Calculated properties

| compound | symmetry | system | theory | remark | Fermi contact hyperfine constant of ⁷⁵As [MHz] | axial hyperfine interaction parameter b for ⁷⁵As (where A∥ = a + 2b) [MHz] |
|---|---|---|---|---|---|---|
| zinc-blende GaAs | F-43m | Au on Ga's site, charge 0, spin 1, about C3v symmetry, nucleus: As with 4 Ga at 2.45 to 2.47 Å, 6.19 Å from the atom with the most spin, mean of 6 alike | r2SCAN on HSE06 geometries | the ground state is unsure; sensitive to the k-mesh; the isotropic part lacks core polarization; in a test radical the isotropic part was over 25% off the all-electron value | 14.0 | 8.33 |